Task: estimate the rev-vdW-DF2//r2SCAN+rVV10 result for tetrakis(dimethylamido)hafnium adsorbed on a full inhibitor layer of butylamine (bound by BuNH2 → C4H10N* + ½ H2; 6.1 per nm²) on W(110) (clean surface) (supercell area of 1.48 nm²) (remark: not checked against measurements).
Answer: molecular adsorption energy, E(surface + molecule) − E(surface) − E(molecule) -0.51 eV